Formula; Case; Method; Remark; ¹¹⁵In C_Q [MHz]
In-Ga-O in the amorphous phase (In:Ga at. ratio 2:1); In atom (bonded to 5 O at 2.08 to 2.16 Å), pristine, quenched model 5; LAK on r2SCAN geometries; "such values missed their lab check, which had only other elements; a learned potential made the glass"; -61
In-Zn-O in the amorphous phase (In:Zn at. ratio 2:1); "In atom (bonded to 6 O; 3.87 Å from the defect) at an O vacancy with one H 3.8 Å away (charge -1; as H on metal; the missing O was bonded to 3 In and 1 Zn; the metals nearest to the vacant site are Zn at 1.8 Å, In at 1.8 Å, In at 2.2 Å, Zn at 2.9 Å and In at 3.2 Å)"; LAK on r2SCAN geometries; "such values missed their lab check, which had only other elements; a learned potential made the glass; it may ionize in a larger cell; metals trap two of the electrons, and in HSE06 such forms are almost never as stable as charge +1"; 228